HSE06 gives BaF6V (space group R-3m, no. 166) a largest local magnetic moment (spin contribution) of 0.954 μB.